Simulation summary

We ran r²SCAN on BaSr2Mg2In2 [R-3m] and found that its V_zz at the Ba nucleus is -1.46 ×10²¹ V/m², its EFG asymmetry parameter η at the Ba site is 0.00, its Ba quadrupolar coupling constant C_Q (absolute value) is 8.34 MHz, its highest nuclear quadrupole resonance frequency of barium is 4.17 MHz, its V_zz at the Sr nucleus is 1.58 ×10²¹ V/m² and its EFG asymmetry parameter η at the Sr site is 0.00.
When Ca3Y3AgS8 [R-3m] is calculated with r²SCAN, the rigidity modulus is 39.8 GPa, the Young's modulus E is 99.4 GPa, the Poisson's ratio ν is 0.25, the density ρ is 3.56 g cm⁻³, the incompressibility K is 66.0 GPa and the A^U is 0.49.